Q: What does GGA-PBEsol give for a neutral Ga vacancy (next to 1 Ga, 2 Se and 1 Te) in a sheet of Ga6TeSe5 (36-atom cell)?
A: The E$_{vac}$ − E$_{CBM}$ is 5.35 eV.